Calculated properties

compound  space group  functional  remark  theoretical VBM–CBM gap [eV]
orthorhombic Pb2MgSbBi  Cmc2_1  GAM  doubtful: it relaxed to a cell whose proportions differ from the given one's by over 8%  0.0
Pb4ZnSe2Te3  I4mm  DFT (PBEsol)  -  0.0